DFT results

formula  case  theory  remark  result
HfO2(-111) (monoclinic, hydroxylated, terminal OH 2.3/nm², bridging OH 2.3/nm²)  band of the symmetric C-O stretch of O bonded to C and Hf (mixed with the C-C stretch of C bonded to C and two O; one mode per cell) at the reacting site after the step OH* + CF3COOH → O2CCF3* + H2O, lateral cell size 1.3 nm²  r2SCAN+rVV10  the product may have lower forms  mean bond distance of the stretching bonds 1.259 Å; axial component of the bond's Cartesian interatomic force constant 45.4 eV/Å²; relative contribution of the named vibration to the band 58 %
α-cristobalite SiO2(101) with 4.9 single silanols per nm²  band of the antisymmetric Si-H stretch of SiH2 bonded to Cl and O (one mode per cell) at the reacting site after the step O-SiMe3* + SiH2Cl2 → O-SiH2Cl* + SiMe3Cl (earlier: SiMe3(NMe2) binds at O-H and loses NMe2 as HNMe2), 1.6 nm² cell  rev-vdW-DF2  the product may have lower forms  mean bond distance of the stretching bonds 1.483 Å
NH2/NH-terminated β-Si3N4(0001) (6.0 NH2 nm⁻², 6.0 NH nm⁻²)  band of the Ru-C stretch of CH bonded to two C and Ru (mixed with the Ru-C stretch of C bonded to three C and Ru; one mode per cell) at the reacting site after the step N-H* + Ru(EtCp)(dmpd) → N-Ru(EtCp)* + Hdmpd (dmpd = 2,4-dimethylpentadienyl), lateral cell size 1.5 nm²  r2SCAN+rVV10  the product may have lower forms  mean bond distance of the stretching bonds 2.093 Å; axial component of the bond's Cartesian interatomic force constant 9.7 eV/Å²
clean Ru(0001)  band of the W-Cl stretch of Cl bonded to Ru and W (mixed with the Ru-Cl stretch of Cl bonded to Ru and W; one mode per cell) at the reacting site after the step WCl5 → WCl4* + Cl*, lateral cell size 1.0 nm²  rev-vdW-DF2  other bonds also changed, which the equation doesn't show; the product may have lower forms  mean bond distance of the stretching bonds 2.376 Å
a-InGaZnO4 (6.9 OH/nm²)  band of the Ga-O stretch of OH bonded to Ga (one mode per cell) at the reacting site before the step O-H* + O-Si(SiCl3)Cl2* → (O)2Si(SiCl3)Cl* + HCl (earlier: Si2Cl6 binds at O-H and loses Cl as HCl; SiCl3 = trichlorosilyl), lateral cell size 1.2 nm²  rev-vdW-DF2  one small patch, and a learned potential made the glass  mean bond distance of the stretching bonds 1.838 Å
bare Mo(110)  band of the Mo-C stretch of CH3 bonded to Mo and Si (mixed with the skeletal bend at Si bonded to three C and three Mo; one mode per cell) at the reacting site after the step SiHMe3 → SiMe3* + H*, 1.1 nm² cell  rev-vdW-DF2  the product may have lower forms  mean bond distance of the stretching bonds 2.628 Å
Si(100)-(2×1), with one H on each dimer atom  band of the Si-H stretch of SiH bonded to three Si (the lower in wavenumber of 2 such; one mode per cell) at the reacting site after the step Si-H* + Hf(NEt2)4 → Si-Hf(NEt2)3* + HNEt2, 1.2 nm² cell  GGA-PBEsol  the product may have lower forms  mean bond distance of the stretching bonds 1.511 Å